formula & system & functional & calculated HOMO-LUMO gap [eV] \\
\hline
TiSi2-type RuAl$_{2}$ & chlorine substituting for ruthenium, 1 in 8 & MGGAC & 0.000 \\